Simulation summary

SevenNet-l3i5 (machine-learned potential) predicts that FePd (iron palladium) [R-3m, rhombohedral] has an atomic volume of 14 Å³/atom.

PBE gives a (100) film of Mg3H2Cl4 (about 7 Å thick (on the ordered crystal's own axes), with F for the outermost Cl) an E_vac − E_VBM of 6.7 eV.

Stillinger-Weber (force field) gives Zn5S4Te [I-4m2] an elastic constant C44 of 23.88 GPa.

PBEsol predicts that PdFe3(110) surface [Fm-3m, cubic] (6.2 Å thick film) has a γ_surf of 2.2 J/m².